## LiFeCl4 (space group P21/c, monoclinic)
a study of an altermagnet's splitting in HSE06 (with r²SCAN+U+rVV10's k-mesh correction) results
HSE06 mean altermagnetic band splitting: 0.037 eV

## copper metasilicate (space group Pmma, orthorhombic)
a test of r²SCAN's magnetic order (no splitting calculated) results
HSE06 mean altermagnetic band splitting: 0.000 eV

## LiPdF3 (space group R3c)
hybrid DFT (HSE06) results
HSE06 mean altermagnetic band splitting: 0.015 eV

## CoICl (space group I212121, orthorhombic)
a study of an altermagnet's splitting in HSE06 (with r²SCAN's k-mesh correction) results
HSE06 mean altermagnetic band splitting: 0.055 eV

## CoTeO4 (space group Pnc2, orthorhombic)
a study of an altermagnet's splitting in HSE06 (with r²SCAN+U+rVV10's k-mesh correction) results
HSE06 mean altermagnetic band splitting: 0.030 eV

## Ba4Cu2ZnMoO10 (space group Fmm2, orthorhombic)
a test of r²SCAN's magnetic order (no splitting calculated) results
HSE06 mean altermagnetic band splitting: 0.000 eV

## Cs2CoCl5 (space group P4/mmm, tetragonal)
a test of r²SCAN+U+rVV10's magnetic order (no splitting calculated) results
HSE06 mean altermagnetic band splitting: 0.000 eV

## CuRhO(AsO4) (space group C2/c, monoclinic)
a study of an altermagnet's splitting in HSE06 (with r²SCAN's k-mesh correction) results
HSE06 mean altermagnetic band splitting: 0.028 eV